Calculated properties

| Crystal | System | Method | Remark | net Bader charge of the kicked carbon atom prior to recoil [e] | Mean partial charge from Bader analysis on the silicon attached to it before momentum transfer [e] |
|---|---|---|---|---|---|
| bare 4H-SiC(11-20) | recoil ejection of C from the surface, kick along the outward normal to the C atom, which has 3 C-Si bonds to the surface and is outermost, 1.07 nm² cell at 0 K | DFT (r2SCAN) | Bader's method divides the host's own bonds unreliably | -2.61 | 2.62 |